DFT results

formula & space group & system & functional & remark & result \\
\hline
Ba2 O5 W1 & #62 & palladium atom occupying a tungsten lattice site, 1 in 4 & r2SCAN & - & lattice parameter a 7.404 Å; b lattice parameter 5.721 Å; unit cell dimension c 11.52 Å; ⟨d$_{NN}$⟩ (dopant site, 6-fold coordination) 1.973 Å; relative change in mean atomic volume -0.628 % \\
In7GaAs5Sb3 & R3m & neutral Ga-on-In antisite (site 1 of 7), 48-atom cell, from the pure elements & r²SCAN+D4 & doubtful: it includes the strain energy of another functional's geometry & formation enthalpy 0.2 eV \\
Pd1 Te1(11-20) surface & #160 & 5.5 Å film & r2SCAN & - & surface formation energy 0.5 J m-2 \\
rhombohedral Ni$_3$C & - & aluminum atom occupying a nickel lattice site, 4.17% Al & r2SCAN & - & lattice parameter a 4.573 Å; unit cell dimension c 12.85 Å; ⟨d$_{NN}$⟩ (dopant site, 2-fold coordination) 2.063 Å; relative change in mean atomic volume 1.134 % \\
Cu2 Ge1 Hg1 S2 Te2 & #42 & - & r2SCAN & - & Cu$_2$HgGeS$_4$–Cu$_2$HgGeTe$_4$ mixing energy (I-42m endmembers as reference) 48.78 meV per atom \\
Cr1 N5 Nb2 Ta2(110) surface & #107 & 4.3 Å film & HSE06 & not the ground state & largest local spin magnetic moment μ$_{spin}$ 3.081 Bohr magnetons \\
Cu1 Pt3(110) surface & #123 & 3.9 Å film & r2SCAN & - & surface formation energy 2.1 J m-2 \\
Ag1 Ir1 La2(11-20) surface & #166 & 6.3 Å film & SG4 & - & electron work function 2.9 eV \\
Se2 Te1 Zn3(010) surface & #9 & 18.4 Å film & HSE12 & - & ionization potential 6.2 eV \\
Sc1 Zn8 Zr3 & #156 & - & PBEsol & - & DOS within ~0.4 eV of E$_F$ 0.938 states/eV per atom \\
Cu1 Sc2 Se1(110) surface & #63 & 10.8 Å film & rVV10 & - & electron work function 3.4 eV \\
Ag1 Cl1(100) surface & #136 & 3.5 Å film & PBEsol+D3(BJ) & doubtful: it includes the strain energy of another functional's geometry & surface formation energy 0.2 J m-2 \\